MoSi5Ge6 (space group P3m1) / r²SCAN / lowest zone-center optical phonon frequency (negative if imaginary) 30.64 cm⁻¹
Ni2LaCaSi4 (space group Amm2), ε_biax = +3% in the (100) plane, all other strains zero / GGA-PBEsol / lowest zone-center optical phonon frequency (negative if imaginary) 107.7 cm⁻¹
L12 Pd3Pt, biaxial ε_∥ = -2%, (001) plane / r²SCAN / lowest zone-center optical phonon frequency (negative if imaginary) 128.2 cm⁻¹
Hf2GaP (space group P63/mmc) / r²SCAN / lowest zone-center optical phonon frequency (negative if imaginary) 63.26 cm⁻¹
Sb2O2Se (space group I4/mmm) / GGA-PBEsol / lowest zone-center optical phonon frequency (negative if imaginary) -50.43 cm⁻¹
Tl3Ca3SeS2Cl3 (space group Cm), uniaxially strained by +2% along [100], zero transverse strain / r2SCAN+rVV10 / lowest zone-center optical phonon frequency (negative if imaginary) 41.45 cm⁻¹
Al2CaAs2 (space group R-3m) / DFT-LDA / lowest zone-center optical phonon frequency (negative if imaginary) 90.81 cm⁻¹
NiMgO2 (space group P4/mmm) / MACE-MPA-0 (machine-learned potential) / lowest zone-center optical phonon frequency (negative if imaginary) 196.3 cm⁻¹
cubic perovskite MoBaO3, under uniaxial strain of -3% in the [111] direction / PET-OMAD-S (machine-learned potential) / lowest zone-center optical phonon frequency (negative if imaginary) 130.7 cm⁻¹
Rb2SiH6 (space group Fm-3m) / PET-OMAD-S (machine-learned potential) / lowest zone-center optical phonon frequency (negative if imaginary) 86.21 cm⁻¹
Ba4As2HBr (space group R-3m), +3% biaxial strain in the (0001) plane / r²SCAN / lowest zone-center optical phonon frequency (negative if imaginary) 36.62 cm⁻¹ / ε_∞ (isotropic average) 5.903 / static refractive index n(0) averaged over directions 2.430
Be2MgP2 (space group P-3m1) / GGA-PBEsol / lowest zone-center optical phonon frequency (negative if imaginary) 161.3 cm⁻¹ / isotropic average of the lattice thermal conductivity tensor at room temperature 15.09 W/m-K / in-plane (⊥ c) lattice thermal conductivity at room temperature 16.32 W/m-K / κ_L along the c axis at room temperature 12.63 W/m-K / direction-averaged lattice contribution to the thermal conductivity at room temperature with every element isotopically pure 15.52 W/m-K